Simulation summary

C6H16O14 in P-1, triclinic, -1.5% isotropic strain within the (001) plane | r2SCAN+D3(BJ) | mh* (harmonic average over directions) 1.764 mₑ | mean in-plane stress σ∥ (positive = tensile) -1.183 GPa